{"formula": "ScOs2B2", "sg": "Fddd", "xc": "r2SCAN meta-GGA", "V/N [Å3/atom]": 13.7}
{"formula": "PdPtBr4", "sg": "P-4n2", "case": "no spin", "xc": "r2SCAN+rVV10", "V/N [Å3/atom]": 27.2}
{"formula": "Ba3Si4B4O17", "sg": "P1", "xc": "r2SCAN meta-GGA", "V/N [Å3/atom]": 12.2}
{"formula": "LaOs2Ga2B", "sg": "P4/mmm", "xc": "r2SCAN meta-GGA", "V/N [Å3/atom]": 16.6}